CF₃ on Mo(110) by rev-vdW-DF2 => net charge of the adsorbed species by Bader analysis -0.71 e, adsorption-induced work function shift Δφ for a surface area of 1.12 nm² per adsorbate 0.15 eV, highest adsorbate normal-mode frequency (harmonic approximation) 1075 cm-1
CH₃OH* on CO-precovered Rh(111), 9.9 CO nm⁻², periodic surface cell of 1.01 square nanometres by rev-vdW-DF2 => net charge of the adsorbed species by Bader analysis 0.13 e, adsorption-induced work function change -0.59 eV, highest adsorbate normal-mode frequency (harmonic approximation) 3495 cm-1
benzotriazole adsorbed on amorphous SiO2 with 4.1 OH per nm², not dissociated, surface concentration 0.69E14 cm-2 by r²SCAN+rVV10 (remark: one small patch, and a learned potential made the glass; the surface is metastable, as it has a lower form) => net charge of the adsorbed species by Bader partitioning 0.10 e, vacuum level shift ΔE_vac due to adsorption 0.33 eV
Al(acac) adsorbed on Ru(0001), acac: acetylacetonate by rev-vdW-DF2 => net charge of the adsorbed species by Bader analysis 0.05 e, adsorption-induced work function shift Δφ for a surface area of 1.02 nm² per adsorbate -1.04 eV, highest adsorbate normal-mode frequency (harmonic approximation) 3032 cm-1
Al(N(CH3)2)(acac) adsorbed on Al/Co-terminated CoAl(110), acac: acetylacetonate by rev-vdW-DF2 => net charge of the adsorbed species by Bader analysis 0.44 e, adsorption-induced work function shift Δφ for a surface area of 1.6 nm² per adsorbate -1.00 eV, highest adsorbate normal-mode frequency (harmonic approximation) 3121 cm-1
CH₂* on CO-precovered Ir(111), 7.8 CO nm⁻², periodic surface cell of 1.03 square nanometres by rev-vdW-DF2 (remark: the layer rearranges into a higher form than its reference, and a lower one may exist) => net charge of the adsorbed species by Bader analysis -0.20 e, adsorption-induced work function change -0.11 eV, highest adsorbate normal-mode frequency (harmonic approximation) 2985 cm-1
atomic Ru adsorbed on Al-terminated RuAl(100) precovered with 9.3 Al per nm², 1.07 nm² cell by rev-vdW-DF2 => net charge of the adsorbed species by Bader analysis -2.45 e, adsorption-induced work function change 0.08 eV, highest adsorbate normal-mode frequency (harmonic approximation) 178 cm-1
TiBr₄ on clean Ge(100)-p(2×2) with buckled dimers, not dissociated, surface concentration 0.78E14 cm-2 by r²SCAN+rVV10 => net charge of the adsorbed species by Bader partitioning -0.34 e, vacuum level shift ΔE_vac due to adsorption 0.23 eV
BBB adsorbed on Ni-terminated δ-Ni2Si(100) (axes b < a < c) by rev-vdW-DF2 => net charge of the adsorbed species by Bader analysis -0.83 e, adsorption-induced work function shift Δφ for a surface area of 1.05 nm² per adsorbate 0.12 eV, highest adsorbate normal-mode frequency (harmonic approximation) 1134 cm-1
Ti(N(CH3)2)3(NH3)Cp adsorbed on N/Ti-terminated TiN(100) by rev-vdW-DF2 => net charge of the adsorbed species by Bader analysis -0.64 e, adsorption-induced work function shift Δφ for a surface area of 1.34 nm² per adsorbate 0.71 eV, highest adsorbate normal-mode frequency (harmonic approximation) 3392 cm-1
Ni(CH₃NC(CH₂)NCH₃) adsorbed on Si-terminated NiSi₂(111) by rev-vdW-DF2 (remark: some starts fell apart, so it may be short-lived) => net charge of the adsorbed species by Bader analysis -1.33 e, adsorption-induced work function shift Δφ for a surface area of 1.15 nm² per adsorbate -0.65 eV, highest adsorbate normal-mode frequency (harmonic approximation) 3047 cm-1
acetic acid adsorbed on bare Pd(111), coverage 0.95 per nm², intact by r²SCAN+rVV10 => net charge of the adsorbed species by Bader partitioning 0.02 e, work function change upon adsorption -0.93 eV
ZnEt2 adsorbed on fluorinated monoclinic HfO2(-111), with 18.3 F per nm², not dissociated, surface concentration 0.76E14 cm-2 by r²SCAN+rVV10 (remark: the surface is metastable, as it has a lower form; a bond of the surface opens) => net charge of the adsorbed species by Bader partitioning 0.13 e, vacuum level shift ΔE_vac due to adsorption -0.30 eV
CF2 adsorbed on amorphous Al2O3 with 7.2 OH per nm², coverage 0.90 per nm², intact by r²SCAN+rVV10 (remark: one small patch, and a learned potential made the glass; the surface is metastable, as it has a lower form; at best metastable, as a reacted form is lower in r2SCAN+rVV10; a bond of the surface opens) => net charge of the adsorbed species by Bader partitioning -0.23 e, vacuum level shift ΔE_vac due to adsorption 0.21 eV
O₃ adsorbed on the hydroxylated anatase TiO₂ (001) surface (4.7 terminal OH nm⁻²), not dissociated, surface concentration 0.78E14 cm-2 by r²SCAN+rVV10 (remark: the real surface's reconstruction is left out) => net charge of the adsorbed species by Bader partitioning -0.03 e, vacuum level shift ΔE_vac due to adsorption -0.21 eV
SiMe3Cl adsorbed on hydroxylated bixbyite Y2O3(111), with 3.1 bridging OH per nm², not dissociated, surface concentration 0.52E14 cm-2 by r²SCAN+rVV10 (remark: at best metastable, as a reacted form is lower in r2SCAN+rVV10) => net charge of the adsorbed species by Bader partitioning -0.02 e, vacuum level shift ΔE_vac due to adsorption -0.30 eV
atomic Cu adsorbed on Al-terminated θ-CuAl2(001) precovered with 10.9 Al per nm², periodic surface cell of 1.46 square nanometres by rev-vdW-DF2 => net charge of the adsorbed species by Bader analysis -1.47 e, adsorption-induced work function change -0.04 eV, highest adsorbate normal-mode frequency (harmonic approximation) 167 cm-1
TiBr adsorbed on Al-terminated Al3Ti(110) by rev-vdW-DF2 (remark: the program warned about an electronic state) => net charge of the adsorbed species by Bader analysis 0.41 e, adsorption-induced work function shift Δφ for a surface area of 1.4 nm² per adsorbate 0.46 eV, highest adsorbate normal-mode frequency (harmonic approximation) 353 cm-1
HfCp(NMe2)3 adsorbed on amorphous Si3N4 with 4.3 NH2 and 4.3 NH per nm², not dissociated, surface concentration 0.86E14 cm-2 by r²SCAN+rVV10 (remark: one small patch, and a learned potential made the glass; the surface is metastable, as it has a lower form) => net charge of the adsorbed species by Bader partitioning 0.00 e, vacuum level shift ΔE_vac due to adsorption 0.20 eV
AlMe3 adsorbed on bare C54-TiSi2(001), not dissociated, surface concentration 0.64E14 cm-2 by r²SCAN+rVV10 (remark: the thin slab distorts; the surface is metastable, as it has a lower form; a bond of the surface opens) => net charge of the adsorbed species by Bader partitioning -0.06 e, work function change upon adsorption -0.18 eV
SiH2(NHtBu)2 adsorbed on Si(100)-(2×1), with one H on each dimer atom, not dissociated, surface concentration 0.42E14 cm-2 by r²SCAN+rVV10 => net charge of the adsorbed species by Bader partitioning 0.00 e, vacuum level shift ΔE_vac due to adsorption -0.19 eV
HCl adsorbed on hydroxylated MgO(111), with 13.1 bridging OH per nm², not dissociated, surface concentration 1.09E14 cm-2 by r²SCAN+rVV10 (remark: at best metastable, as a reacted form is lower in r2SCAN+rVV10) => net charge of the adsorbed species by Bader partitioning 0.00 e, vacuum level shift ΔE_vac due to adsorption -0.41 eV
SiMe3Cl adsorbed on diamond(100)-(2×1), with one H on each dimer atom, not dissociated, surface concentration 0.99E14 cm-2 by r²SCAN+rVV10 => net charge of the adsorbed species by Bader partitioning 0.00 e, vacuum level shift ΔE_vac due to adsorption -0.28 eV
TaH adsorbed on N-terminated ε-TaN(10-11) by rev-vdW-DF2 => net charge of the adsorbed species by Bader analysis 0.61 e, adsorption-induced work function shift Δφ for a surface area of 1.12 nm² per adsorbate -0.40 eV, highest adsorbate normal-mode frequency (harmonic approximation) 1441 cm-1
HCOOH on amorphous InGaZnO₄ with 6.9 OH/nm², not dissociated, surface concentration 0.86E14 cm-2 by r²SCAN+rVV10 (remark: one small patch, and a learned potential made the glass; the surface is metastable, as it has a lower form) => net charge of the adsorbed species by Bader partitioning -0.07 e, vacuum level shift ΔE_vac due to adsorption -0.35 eV
fluorine atom adsorbed on the clean (101̄0) facet of AlN, coverage of 1.08 nm⁻² by r²SCAN+rVV10 => net charge of the adsorbed species by Bader partitioning -0.89 e, vacuum level shift ΔE_vac due to adsorption 0.62 eV, adsorbate magnetic moment, Hirshfeld spin analysis, magnitude 0.01 μB
cyclo-[CH(SiCl)CHCHCHCH] on Si-terminated Mo₃Si(110) by rev-vdW-DF2 => net charge of the adsorbed species by Bader analysis -1.45 e, adsorption-induced work function shift Δφ for a surface area of 1.35 nm² per adsorbate -0.17 eV, highest adsorbate normal-mode frequency (harmonic approximation) 3004 cm-1
Al(Me-amd)(CH₃)* on mixed Al/Ni-terminated NiAl(110), Me-amd: N,N'-dimethylacetamidinate by rev-vdW-DF2 => net charge of the adsorbed species by Bader analysis 0.46 e, adsorption-induced work function shift Δφ for a surface area of 0.94 nm² per adsorbate -1.37 eV, highest adsorbate normal-mode frequency (harmonic approximation) 3035 cm-1
HCOOH adsorbed on bare W(110), coverage 0.88 per nm², intact by r²SCAN+rVV10 => net charge of the adsorbed species by Bader partitioning -1.07 e, work function change upon adsorption -0.55 eV
HexSH adsorbed on bare β-Mo2N(001), not dissociated, surface concentration 0.69E14 cm-2 by r²SCAN+rVV10 (remark: the surface is metastable, as it has a lower form; at best metastable, as a reacted form is lower in r2SCAN+rVV10) => net charge of the adsorbed species by Bader partitioning -0.09 e, work function change upon adsorption -0.82 eV
CH₃NC on Co(0001) by rev-vdW-DF2 => net charge of the adsorbed species by Bader analysis -0.37 e, adsorption-induced work function shift Δφ for a surface area of 0.85 nm² per adsorbate -0.61 eV, highest adsorbate normal-mode frequency (harmonic approximation) 3015 cm-1